Simulation summary

* rutile titanium dioxide, v_Ti center, net magnetization 2 μB (q = 0), 1 μB (q = -1): DFT (r2SCAN) (remark: one charge is never the lowest (negative U); depends on the cell's size; such values missed their lab check) relaxation energy (charge -1, from the geometry of charge 0) 1.40 eV
* wurtzite-type GaN with lithium substituted on 2.08% and silicon on 4.17% of the cation sites, stress-free, single Ga45Si2LiN48 special quasirandom structure, collective polarization reversal through the hexagonal-BN-like intermediate: DFT-PBEsol (remark: the same calculation in r2SCAN+rVV10 missed its lab check; real films switch at far lower fields) intrinsic coercive field from the path's steepest slope (forward) 39.1 MV/cm, intrinsic coercive field from the path's steepest slope (backward) 39.3 MV/cm